r2SCAN run on Au4Pd4Ba3 (I-42m), N_i[0] center, 33-atom simulation cell, with respect to the elemental phases (remark: doubtful: it includes the strain energy of another functional's geometry) finished: formation enthalpy = 1.36 eV
r2SCAN+rVV10+SOC run on AlZnZr2 (Amm2), (010)-oriented surface, film 6.7 angstroms in thickness finished: N(E) within ~0.2 eV of E_F = 0.865 states/eV per atom
r2SCAN run on CuRu4Ta3 (Pmmm), V_Ta[0] center (14-fold site), cell size N_atoms = 32 finished: N(E) within ~0.4 eV of E_F = 0.490 states/eV per atom
optB88-vdW run on MoW3Se5Te3 (P1), Cl_Te center (next to 3 W), 1 out of 12 finished: calculated largest energy gap near the Fermi level = 0.792 eV, calculated occupied-unoccupied gap = 0.000 eV
EAM (force field) run on AuAg8 (I4/mmm), (100) surface, 17.2 Å film finished: specific surface energy = 1.05 J/m2
r2SCAN+rVV10 run on Co2SrSb2 (I4/mmm), (101)-oriented surface, film 4.0 angstroms in thickness finished: N(E) within ~0.2 eV of E_F = 0.747 states/eV per atom, spin polarization near E_F = -62.36 %, largest single-site spin moment (m_max) = 1.833 μB
r2SCAN+D4+SOC run on In6GaBi2 (C2/m), (001) surface, 7.9 Å film finished: N(E) within ~0.2 eV of E_F = 0.423 states/eV per atom
r2SCAN run on AlPd6Mo (P4/mmm) finished: N(E) within ~0.4 eV of E_F = 0.532 states/eV per atom, spin polarization near E_F = 40.73 %, largest single-site spin moment (m_max) = 1.062 μB
r2SCAN run on GaLiK2As2 (Cmce), Zn_Ga center, 1 out of 4 (remark: doubtful) finished: total spin magnetic moment of the cell = 0.482 μB, largest single-site spin moment (m_max) = 0.043 μB
HSE06 run on Cr2W3 (P4/mmm), (110)-oriented surface, film 8.6 angstroms in thickness finished: N(E) within ~0.2 eV of E_F = 0.635 states/eV per atom
r2SCAN run on Ga2Ca3O6 (I4/mmm), N_O center (2-fold site), 4.17% N-doped finished: calculated largest energy gap near the Fermi level = 1.084 eV, calculated occupied-unoccupied gap = 1.084 eV
PET-OMat-S (machine-learned potential) run on Nb5Ta4 (P-3m1), (10-10)-oriented surface, film 12.0 angstroms in thickness finished: specific surface energy = 2.24 J/m2
HSEsol+SOC run on Co2ScYMg3 (C2/m) finished: N(E) within ~0.4 eV of E_F = 0.419 states/eV per atom
PBEsol run on B-Ta2O5 (C2/c), H_i[0] center, 28-atom cell, Ta-rich growth conditions finished: formation enthalpy = 0.79 eV
HSE06 run on V2Ti4C3N3 (P4mm), Vac_V[0] center (next to 5 C and 1 N), cell size N_atoms = 48 finished: N(E) within ~0.4 eV of E_F = 0.284 states/eV per atom
PBEsol run on VTa2O6 (P4_2/mnm), Pb_Ta center, 1 out of 8 (remark: not the ground state) finished: total spin magnetic moment of the cell = 9 μB, largest single-site spin moment (m_max) = 1.910 μB
r2SCAN run on Pd3CuAu4 (Cmmm) finished: formation energy = -0.11 eV atom⁻¹
r2SCAN run on AlPd9V2 (P4/mmm), W_V center, 1 out of 8 finished: ΔE_sub = 0.74 eV
AM05 run on Ta5Ga2Si (Fmmm) finished: N(E) within ~0.4 eV of E_F = 0.420 states/eV per atom
r2SCAN run on GaNiRhMn (F-43m), V_Rh[0] center, cell size N_atoms = 32 finished: N(E) within ~0.4 eV of E_F = 0.318 states/eV per atom, spin polarization near E_F = 27.90 %, total spin magnetic moment of the cell = 37.57 μB, largest single-site spin moment (m_max) = 3.918 μB
optB88-vdW run on MoWS2Se2 (P-6m2), O_i[0] center, 36-atom simulation cell, with respect to the elemental phases (remark: doubtful: it includes the strain energy of another functional's geometry) finished: formation enthalpy = -0.61 eV
PBEsol run on ZnAgPd3 (C2/m) (remark: without LO-TO splitting) finished: highest phonon wavenumber at q = 0 (without LO–TO splitting) = 228 cm⁻¹
PBEsol run on Zn2PtY3 (P-3m1) finished: N(E) within ~0.2 eV of E_F = 0.602 states/eV per atom, Hill shear modulus = 38.35 GPa, aggregate Young's modulus Y (VRH) = 99.98 GPa, c11 = 141.6 GPa, c12 = 63.21 GPa, c13 = 52.60 GPa
HSE06 run on D88 Zr5Si3, In_Si center, 1 out of 12 finished: ΔE_sub = 1.84 eV